Simulation summary

Crystal & Symmetry & System & Functional & Remark & Result \\
\hline
β-Si$_3$N$_4$(0001) terminated with 6.0 OH nm⁻² and 6.0 NH nm⁻² & - & ordered monolayer of the silanetriol C12H12O3Si (O-H* + R-Si(OH)3 → O-Si(OH)2R* + H2O, R = biphenyl-4-yl) & rev-vdW-DF2 & this kind of calculation missed its lab check; the silanes aren't cross-linked & energetically most favourable coverage on a per-molecule basis, of 2 and 4 2.00 molecules/nm² \\
O vacancy plus added H and F near the interface between amorphous HfO$_2$ and the amorphous In$_3$GaZn$_2$O$_8$ beneath it & - & z = 0.5 Å into amorphous In$_3$GaZn$_2$O$_8$, with z = 0 at interface 1 & r2SCAN meta-GGA & one site in one model; this method missed its lab check & O–H separation at charge state +2 0.984 angstrom; harmonic O-H stretch wavenumber, charge state +2 3326 cm^-1; anharmonic O-H stretch wavenumber, charge state +2 3011 cm^-1; harmonic O–D stretching frequency, charge state +2 2422 cm^-1; anharmonic fundamental O–²H stretch wavenumber, charge state +2 2257 cm^-1 \\
corundum-type Ga$_2$O$_3$ & - & point defect $\mathrm{Ti_{i}}$ & HSE06 hybrid DFT & the guest may have taken a host atom's site & shortest Ti–O bond length, q = +4 1.80 angstrom \\
amorphous In-Ga-Zn oxide (In:Ga:Zn = 1:3:2) & - & O atom (bonded to 2 Ga and 1 Zn; 3.28 Å from the defect) at interstitial H (charge +1; as a hydroxyl; nearest metals Ga at 2.4 Å, In at 2.7 Å, In at 2.7 Å, Ga at 3.0 Å and Zn at 3.3 Å) & r2SCAN meta-GGA & not checked against measurements; a learned potential made the glass; without the cell's charged background, about 0.2 eV higher per unit of positive charge; with the core hole its sign may differ & O 1s XPS binding energy shift (initial-state approximation) referenced to the mean of all O sites in the defect-free film 0.22 eV; O 1s binding energy shift in the initial-state approximation, relative to the same atom without the defect 0.11 eV \\
initially bare Ru(0001), after adsorbing 23.8 F per nm² & - & removal of one surface atom as RuF2(g), 0.76 nm² cell & RPBE//r2SCAN+rVV10 & not checked against measurements; a rebuilt layer, which a real surface needn't reach; an upper bound & ΔE$_{removal}$ at the most favorable site found, with any ligands drawn from the surface 2.80 eV \\
all-amorphous Al$_2$O$_3$-on-SiO$_2$ stack & - & Si atom (bonded to 1 H at 1.47 Å and 3 O at 1.59 to 1.69 Å; bonded to the added H; 0.1 Å into the amorphous Al2O3 from the interface) at an O vacancy with added H (charge +1; 0.3 Å into the amorphous Al2O3 from the interface) in a stack & r2SCAN ΔSCF on HSE06 geometries & atoms' shifts narrowly missed their lab check; one small model of the interface; includes a wider rearrangement of the stack; the frozen core made Si's shifts 12% too large in test molecules & Si 2p BE shift vs. the same atom without the defect 0.61 eV \\
removal of one iodine atom from an isolated NiHI molecule to leave NiH & - & - & PBE0-D3(BJ)//ωB97X-D3(BJ) & not checked against measurements & bond dissociation energy (BDE) at 0 K 2.34 eV \\
H⁺-consuming reaction of aqueous [SbCl(OH)$_5$]⁻ with Cl⁻ yielding [SbCl$_2$(OH)$_4$]⁻ + H$_2$O & - & - & ωB97M-V/C-PCM//B3LYP-D4 with no outer waters and a literature proton hydration energy & not checked against measurements, and ωB97M-V/SMD's mean absolute error on binding constants is 8.1 log units & log K$_{eq}$ at 25 °C 1.4 \\
freestanding (101)-oriented HfO$_2$ thin film 3 cation layers thick, cut from the ferroelectric orthorhombic Pca2_1 phase & - & polar c axis, bare surfaces, positive and negative faces defined by the polarization before relaxation & r2SCAN+rVV10 & not checked against measurements; the film left that phase as it relaxed, and what it became depends on the search & mean QTAIM charge of the cations in cation plane 1 from the surface at the positive end of the polarization 2.57 e; mean QTAIM charge of the cations in cation plane 2 from the surface at the positive end of the polarization 2.62 e; mean QTAIM charge of the cations in cation plane 3 from the surface at the positive end of the polarization 2.57 e \\
F_i in a-Ga-Zn-O (Ga:Zn = 2:1) & - & fluoride site in the -1 state, F bound to 2 Zn (1.97, 2.01 Å), E$_F$ at the CB edge, ref. ½F$_2$ & HSE06 (relaxed in HSE06) & a learned potential made the glass; not checked against measurements; one site in one model & energy required to form the defect in charge state -1 -3.87 eV \\
tetragonal NbP & I4$_1$md & freestanding 1.17-nm-thick (100)-oriented thin film, number of atomic layers N = 7 & PBEsol on rescaled r2SCAN geometries & this method missed its lab check on elements' work functions & workfunction ϕ 4.63 eV \\
AlN(10-10), with one OH on each top Al and one H on each top N, after replacing 4.3 OH per nm² by F & - & reaction OH(surface) + HF(g) → F(surface) + H2O(g), surface unit cell of 0.93 nm² & RPBE//r2SCAN+rVV10 & not checked against measurements; the starting surface has a lower form & coverage-averaged reaction energy, 0 → this coverage -0.53 eV; average ΔE of reaction over the coverage range from 2.2 per nm² to the present coverage -0.53 eV \\
tetragonal SrTiO$_3$ & I4/mcm & point defect $\mathrm{H_{i}}$, charge +1, atom: O with 1 H at 0.97 Å, 2 Ti at 2.11 Å and 4 Sr at 2.65 to 3.03 Å, 1.0 Å from the defect & r2SCAN meta-GGA & - & ground-state q$_{Bader}$(O) -1.36 e; Δq$_{Bader}$(O) relative to the pristine bulk -0.05 e \\
non-crystalline In–Ga–Zn oxide with [In]:[Ga]:[Zn] = 1:3:6 & - & Zn atom (neighbours O at 1.90, 1.90, 2.04 and 2.19 Å; nearest metal Ga at 2.82 Å; 2.99 Å from the defect) at interstitial H (charge +1; as a hydroxyl; nearest metals Zn at 2.5 Å, Zn at 2.5 Å, In at 2.7 Å, Ga at 2.9 Å and Zn at 3.0 Å) & HSE06 ΔSCF on r2SCAN geometries & not checked against measurements; a learned potential made the glass; the structure isn't a minimum in HSE06; without the cell's charged background, about 0.2 eV higher per unit of positive charge & Zn 2p core-level shift (CLS) from the mean Zn binding energy in the pristine film 0.31 eV \\
rock salt Al0.83Sc0.17N with compensating vacancies on 2.08% of the cation sites and compensating vacancies on 2.08% of the N sites & - & zero pressure, one Al$_{39}$Sc$_8$N$_{47}$ SQS & HSE06 on r2SCAN+rVV10 geometries & the same calculation in r2SCAN+rVV10 missed its lab check & energy relative to the wurtzite phase 154.5 meV per formula unit \\
bare W(110) slab & - & reaction HfCl4 → HfCl3* + Cl* at a full inhibitor layer of benzenethiol (bound by PhSH → C6H5* + S* + ½ H2; 2.0 per nm²), 1.48 nm² supercell, gas pressure 10 Pa & transition-state theory on optB88-vdW//r2SCAN+rVV10 & not checked against measurements; with estimated vibrations & activation energy of the reaction from the adsorbed state, from the local Arrhenius slope at 250 °C 0.29 eV; log10 of the forward rate constant from the adsorbed state (s⁻¹) at 250 °C 10.3; log10(k_−1/s⁻¹) for the reverse step at 250 °C 12.3; log10 of the one-way (forward) rate per site in s⁻¹ at 250 °C, with no reverse reaction 4.1 \\
α-cristobalite SiO2(101) with 4.9 single silanols per nm² & - & N atom (in Cl2H2HfN; bonded to 2 H and Hf; accepting an H bond from O) of the adsorbed product of the step O-HfCl3* + NH3 → O-HfCl2(NH2)* + HCl (earlier: HfCl4 binds at O-H and loses Cl as HCl), coverage 0.61 per nm² & HSE06 ΔSCF on r2SCAN+rVV10 geometries & not checked against measurements; the product may have lower forms & N 1s CLS relative to N coordinated to 3 H in an isolated NH$_3$ molecule -1.58 eV \\
low-density amorphous InGaZnO$_4$ (5.53 g/cm³) & - & O atom (bonded to 1 In, 1 Ga and 2 Zn; 3.02 Å from the defect) at interstitial H (charge -1; as H on metal; nearest metals Zn at 1.8 Å, In at 1.9 Å, Zn at 2.5 Å, Ga at 2.8 Å and In at 3.1 Å) & r2SCAN meta-GGA & not checked against measurements; a learned potential made the glass; usually not the lowest form at this charge; without the cell's charged background, about 0.2 eV higher per unit of positive charge; with the core hole its sign may differ & O 1s XPS binding energy shift (initial-state approximation) referenced to the mean of all O sites in the defect-free film 0.25 eV; O 1s binding energy shift in the initial-state approximation, relative to the same atom without the defect -0.24 eV \\
H-passivated Si$_{0.5}$Ge$_{0.5}$(100)-2×1 surface with one H atom per dimer atom & - & band of the bend of GeH bonded to Ge and two Si (2 modes per cell) at the reacting site before the step Si-H* + Hf(NMe2)4 → Si-Hf(NMe2)3* + HNMe2, 1.2 nm² supercell & DFT (PBEsol) & not checked against measurements; one random arrangement of the alloy; rough, from few k-points & in-plane infrared intensity I$_x$ + I$_y$ per cell 300 km/mol \\
dissociation of adsorbed BF into B* and F* on Mo(321) at a B precoverage of 23.4 nm⁻² & - & 1.11 nm² surface supercell & rev-vdW-DF2 & this method missed its lab check on clean surfaces' barriers; the surface itself rearranges; the layer rearranges into a lower form than its reference; the layer has a lower arrangement that the search missed & activation energy of the reverse reaction from the separately adsorbed products 0.58 eV \\
the gas-phase reaction Hf(CH3O)(MeCp)2(CH3) → Hf(cyclo[C(CH2)CHCHCHCH])(MeCp)(CH3) + CH3OH & - & - & r2SCAN-D4//PBE0-D3(BJ) & the same calculation in ωB97M-V missed its lab check on main-group barriers; the saddle lies below the separated products & Eyring activation enthalpy at 298 K (single step) 187.5 kJ mol⁻¹ \\
Ti(CH3)Cp adsorbed on Si-terminated C54-TiSi2(111) & - & - & optB88-vdW//rev-vdW-DF2 & the same calculation in rev-vdW-DF2 missed its lab check & ΔE$_f$ (vs. Ti(s), CH$_4$(g), H$_2$(g)) 4.51 eV \\
initially bare Ge(100), with buckled dimers (p(2×2)), after adsorbing 6.3 H per nm² & - & 1.28 nm² cell & HSE06//r2SCAN+rVV10 & r2SCAN+rVV10 missed its lab check on level shifts & E$_{VBM}$ − E$_{vac}$ of the slab -5.10 eV; LUMO level of the slab relative to vacuum -3.34 eV \\
polar orthorhombic ZrO$_2$ (No. 29) with Al on 6.25% of cation sites, filling adjacent cation planes perpendicular to the b axis one after another, and compensating vacancies on 1.56% of O sites & - & zero stress, Zr$_{30}$Al$_2$O$_{63}$ supercell, single domain, axis 1 ∥ long axis, axis 3 ∥ P (fluorite reference) & DFT (PBEsol) & not checked against measurements & d$_{33}$ -3.2 pm/V; d$_{31}$ -3.9 pm/V; d$_{32}$ -2.8 pm/V; d$_{15}$ -3.9 pm/V; d$_{24}$ 13.4 pm/V; effective piezoelectric coefficient d33,f of a clamped film along c -5.01 pm/V \\